rhombohedral molybdenum(III) chloride (R-3c) / LDA (remark: not the ground state; doubtful: a missing or small moment may come from starting with too little spin, or none) / net spin moment 0.00 Bohr magnetons per atom